Computed values

diamond (carbon), complex formed by an interstitial H atom and a substitutional S dopant (Hᵢ–S_C), charge +1, C3v symmetry, local vibrational mode: the 2nd highest of 2, a bend or wag of H across its bond to S, 2-fold degenerate | PBEsol at r2SCAN's lattice | harm. freq. 1923 cm⁻¹
β-gallium oxide [C2/m, #12], complex formed by a Fe-on-Ga substitution and an Al-on-Ga substitution (Fe_Ga–Al_Ga), charge 0, spin 5/2, on the Ga site with 6 O at a mean 2.00 Å and the Ga site with 6 O at a mean 2.00 Å, about C1 symmetry, nucleus: O with 3 Ga at 1.86 to 2.08 Å and 1 Fe at 2.05 Å, 2.05 Å from the atom with the most spin | r2SCAN on HSE06 geometries (remark: in a test radical the isotropic part was over 25% off the all-electron value) | isotropic part of the ¹⁷O hyperfine tensor -11.4 MHz | A_dip(¹⁷O) (A∥ = A_iso + 2A_dip) -3.04 MHz
reaction RuCp2* → Ru(Cp)* + (Cp)* on Al-terminated RuAl(100) precovered with 2.5 (Cp) per nm², 1.61 nm² cell | RPBE//rev-vdW-DF2 (remark: only an estimate, as no saddle converged; the clean surface's value is doubtful) | change in apparent activation energy relative to the clean surface, both measured from the gas phase 1.83 eV
In-doped Ru(10-11) (one substitutional In in the topmost layer) | RPBE on rescaled rev-vdW-DF2 geometries (remark: the same calculation in rev-vdW-DF2 missed its lab check on pure metals) | formation energy of substitutional In at the Ru site relative to InH₃(g) − 3/2 H₂(g) and Ru(s) -3.00 eV | ΔE_seg (this site minus the equivalent site at 4.4 Å depth) -2.41 eV
S/1H-WSe₂ (one S atom, pristine free-standing monolayer) | r2SCAN+rVV10 (remark: barely checked against measurements; a lower state that displaces an atom of the sheet isn't counted) | binding energy Eb at the lowest-energy site (with respect to the isolated atom, positive for binding) 1.62 eV
O interstitial in amorphous Ga-Zn-O (Ga:Zn = 1:1) | hybrid DFT (HSE06) (remark: a learned potential made the glass; not checked against measurements, and a related check on crystals missed) | standard deviation of the (0/-2) charge transition level over sites 0.20 eV | standard deviation over sites of the (0/-2) transition level above the valence band maximum 0.21 eV
amorphous indium-gallium oxide (1:2 In:Ga), O atom (neighbours Ga at 1.85 Å (which has 4 O), Ga at 1.87 Å (4 O), Ga at 2.01 Å (5 O); 1.96 Å from the defect) at an O vacancy with one H 3.4 Å away (charge +1; as H on metal; the missing O was bonded to 1 In and 3 Ga; the metals nearest to the vacant site are Ga at 1.8 Å, Ga at 2.0 Å, Ga at 2.2 Å, In at 2.7 Å and Ga at 3.3 Å) | HSE06 ΔSCF on r2SCAN geometries (remark: not checked against measurements; a learned potential made the glass; without the cell's charged background, about 0.2 eV higher per unit of positive charge) | core-electron binding energy shift ΔCEBE of O 1s from the O mean in the defect-free film 0.69 eV
amorphous In-Ga-Zn oxide (In:Ga:Zn = 1:3:6), nearest metal to an H on metal at an O vacancy holding one H (charge +1) | LAK ΔSCF on r2SCAN geometries (remark: not checked against measurements; a learned potential made the glass; some sites include a lasting rearrangement of the glass) | 1-standard-deviation spread of the Ga 2p XPS chemical shift over the 13 sites at which that atom is gallium 0.26 eV | 1-standard-deviation spread of the Zn 2p XPS chemical shift over the 9 sites at which that atom is zinc 0.19 eV
amorphous In-Ga oxide (In:Ga = 1:5), O atom (bonded to 3 Ga; 2.64 Å from the defect) at an O vacancy with two H 3.9 and 4.1 Å away (charge 0; as two H on metals; the missing O was bonded to 3 Ga; the metals nearest to the vacant site are Ga at 2.1 Å, Ga at 2.1 Å, Ga at 2.8 Å, Ga at 2.9 Å and Ga at 2.9 Å) | LAK on r2SCAN geometries (remark: such values missed their lab check; a learned potential made the glass; includes a lasting rearrangement of the glass) | nuclear quadrupole coupling constant C_Q of ¹⁷O 4.28 MHz
elementary step SiI₃N(CH₃)₂* → SiI₂N(CH₃)₂* + I* on the Si-terminated (210) surface of HfSi (cell with b < c < a) | harmonic transition-state theory on RPBE//rev-vdW-DF2 (remark: it probably has a faster way to split; further bonds break past the saddle) | log10 of the reverse rate coefficient in s⁻¹ per surface site at 300 °C, for unit coverages of the reacting species 0.8 | log10 of the reactive sticking probability at 300 °C -0.2
anatase titanium dioxide, Cu-on-Ti substitution (Cu_Ti), net spin 4 μB at charge +1 and 3 μB at charge 0 | HISS + one-dimensional multiphonon theory with HSE06 coupling (remark: the same atoms are lower as another defect; a real capture probably passes through an excited state; the host also self-traps holes; such values missed their lab check badly, and real capture can be far faster) | direct NMP hole capture cross section, 300 K, charge state 0 8.5e-15 cm²
Rh(001)/P4mm-PbZr₀.₅Ti₀.₅O₃(001)/Rh(001) junction in short circuit, 16 cation planes thick, ending in (Zr,Ti)O2 below and PbO above, ordered alloy, fcc Rh strained to fit the film, single domain | r2SCAN+rVV10 (remark: not checked against measurements; the electrode is strained by up to 6.0%; an interface reacted) | shift in the average of the top and bottom electron barriers on switching the polarization from down to up 0.41 eV | ΔE (Pup state minus P_down state) -0.82 J m⁻² | voltage on the top electrode that equalizes the depths of the two ferroelectric wells, to first order 0.50 V
gas-phase transition state of Ta(CH₃)₃Cl₂ + SiH₃N(CH₃)₂ -> Ta(N(CH₃)₂)(CH₃)₂Cl₂ + SiH₃CH₃ (ligand exchange), singlet path | ωB97X-D3(BJ) | abs(ν_imag) 242 cm⁻¹ | d(Ta–Si) of the additional bond between the reactants 2.71 Å | Mayer bond order of the additional Ta–Si bond between the two reactants 0.32 | d(Ta–H) of the additional bond between the reactants 2.13 Å | Mayer bond order of the additional Ta–H bond between the two reactants 0.24 | q_Hirshfeld (first reactant fragment) -0.13 e
wurtzite AlN [P63mc], Be on Al's site next to Zn on Al's site, charge +1, spin 3/2, about Cs symmetry, nucleus: N with 3 Al at 1.89 Å, with the most spin | r2SCAN on HSE06 geometries (remark: a lower, rearranged state exists; a state with opposed spins is lower; the ground state is unsure) | ¹⁴N nuclear quadrupole coupling constant 5.45 MHz | Voronoi spin population of the atom 0.744 electrons
gas-phase abstraction Ir(MeCp)(chd) + F → Ir(cyclo[C(CH2)CHCHCHCH])(chd) + HF, chd: 1,3-cyclohexadiene | PW6B95-D3(BJ)//ωB97X-D3(BJ) (remark: the same calculation in ωB97M-V missed its lab check on transition metals' reaction enthalpies) | 298 K reaction enthalpy -180.2 kJ mol⁻¹
Ge–H oxidation reaction of Ge(GeH₃)₂(OH)-H (a model cluster for germanium) with the HO₂⁻ ion in aqueous solution, 3 further explicit waters, etchant at 1 mol/L, one-step oxidation | LC-ωPBE-D3(BJ)/SMD//B3LYP-D4 (remark: this method missed its lab check; ωB97M-V's barriers for Ge and SiGe are far above those from measured etch rates) | log10 of the per-bond transition state theory rate in s⁻¹ at 25 °C in 1 M etchant -11.9